When Sr2GeS4 (space group Pnma) is calculated with r²SCAN+rVV10, the mean Bader charge (Sr) is 1.57 e, the mean Bader charge (Ge) is 1.46 e and the mean Bader charge (S) is -1.15 e. When MgNi15Sn4 (space group P4/mmm) is calculated with r2SCAN meta-GGA, the electrons per atom (filled shells, Ni 3d) is 8.9, the band centre from the Fermi level (filled shells, Ni 3d) is -1.77 eV, the electrons per atom (filled shells, Sn 5s) is 1.5, the band centre from the Fermi level (filled shells, Sn 5s) is -8.50 eV, the electrons per atom (filled shells, Sn 5p) is 3.0 and the band centre from the Fermi level (filled shells, Sn 5p) is -4.54 eV. When CoRuRh6 (space group P4/mmm) is calculated with r2SCAN meta-GGA, the plasma frequency is 5.32 eV, the rms Fermi velocity is 3.97 ×10⁵ m/s, the resistivity times mean free path is 7.52 ×10⁻¹⁶ Ω m², the lowest plasma frequency is 5.26 eV, the highest plasma frequency is 5.35 eV and the resistivity times mean free path along best axis is 7.44 ×10⁻¹⁶ Ω m². When Cs2CdF4 (space group I4/mmm) is calculated with HSE06 hybrid DFT, the theoretical least direct gap is 7.02 eV and the theoretical band gap with spin-orbit coupling is 6.12 eV.